Simulation summary

Compound  Space group  Functional  Lightness (L*)  CIELAB a* (+ red, − green)  CIELAB yellow-blue coordinate b*  Metric chroma C*_ab
Ti2CuGe2  C2/m  r²SCAN  75  0.00  2  2
Sr3Pt8Ge  R3m  r²SCAN  78  0.00  1  1
BaSrRh2Sn2  P4mm  r²SCAN  72  8  0.00  8
Zr2Pd2CuAuIn2  P-4m2  r²SCAN  69  4  1  4